Task: estimate the r²SCAN result for a-Ni$_{0.72}$Ta$_{0.23}$W$_{0.05}$ (remark: a learned potential made the glass).
Answer: density 12.39 g/cm³, mean coordination 12.2, mean bond length 2.596 Å and formation energy -0.103 eV/atom

Task: estimate the a learned potential result for non-crystalline Ge$_{0.05}$Sb$_{0.11}$Te$_{0.84}$.
Answer: density 5.856 g/cm³, number density 28.39 atoms/nm³ and mean coordination 2.793

Task: estimate the r²SCAN result for a-Co$_{0.6}$B$_{0.2}$P$_{0.1}$Ti$_{0.1}$ (remark: a learned potential made the glass).
Answer: density 7.404 g/cm³, mean coordination 11.8, mean bond length 2.426 Å and formation energy -0.215 eV/atom

Task: estimate the r2SCAN+rVV10 result for non-crystalline In$_{0.73}$Ge$_{0.14}$Al$_{0.13}$O$_{1.57}$ (remark: a learned potential made the glass).
Answer: density 6.233 g/cm³, Young's modulus 107 GPa, mean coordination of the cations 5.46, mean bond length 2.086 Å and formation energy -1.97 eV/atom

Q: What does r2SCAN+rVV10 give for non-crystalline SiAlO$_{x}$N$_{y}$ (Si:Al = 73:27, O:N = 79:21) (remark: a learned potential made the glass)?
A: The density is 2.617 g/cm³, the Young's modulus is 113 GPa, the mean coordination of the cations is 4.04, the mean bond length is 1.696 Å and the formation energy is -2.54 eV/atom.

Task: estimate the r2SCAN+rVV10 result for non-crystalline Zn$_{0.4}$Ga$_{0.3}$Sn$_{0.3}$O$_{1.45}$ (remark: a learned potential made the glass).
Answer: density 5.856 g/cm³, Young's modulus 108 GPa, mean coordination of the cations 4.88, mean bond length 1.994 Å and formation energy -1.76 eV/atom

Task: estimate the r2SCAN+rVV10 result for amorphous Hf56Al44 oxide (remark: a learned potential made the glass).
Answer: density 7.321 g/cm³, Young's modulus 157 GPa, mean coordination of the cations 5.69, mean bond length 2.001 Å and formation energy -3.52 eV/atom

Task: estimate the r2SCAN+rVV10 result for non-crystalline Al$_{0.76}$Zr$_{0.19}$Ti$_{0.05}$O$_{1.62}$ (remark: a learned potential made the glass).
Answer: density 3.765 g/cm³, Young's modulus 153 GPa, mean coordination of the cations 5.01, mean bond length 1.895 Å and formation energy -3.32 eV/atom

Q: What does r2SCAN+rVV10 give for non-crystalline Hf$_{0.92}$Ba$_{0.08}$O$_{1.92}$ (remark: a learned potential made the glass)?
A: The density is 9.142 g/cm³, the Young's modulus is 143 GPa, the mean coordination of the cations is 6.63, the mean bond length is 2.184 Å and the formation energy is -3.72 eV/atom.

Task: estimate the r2SCAN+rVV10 result for amorphous Ge42Ti33Nb6Te19 oxide (remark: a learned potential made the glass).
Answer: density 4.286 g/cm³, Young's modulus 67.5 GPa, mean coordination of the cations 4.52, mean bond length 1.849 Å and formation energy -2.18 eV/atom

Q: What does r2SCAN+rVV10 give for non-crystalline Ta$_{0.64}$Mg$_{0.36}$O$_{1.96}$ (remark: a learned potential made the glass)?
A: The density is 6.829 g/cm³, the Young's modulus is 103 GPa, the mean coordination of the cations is 5.49, the mean bond length is 1.992 Å and the formation energy is -3.04 eV/atom.

Task: estimate the r2SCAN+rVV10 result for non-crystalline In$_{0.08}$Ge$_{0.09}$As$_{0.1}$Te$_{0.73}$ (remark: a learned potential made the glass).
Answer: density 5.549 g/cm³, Young's modulus 18.8 GPa, mean coordination 2.62, mean bond length 2.747 Å and formation energy 0.0143 eV/atom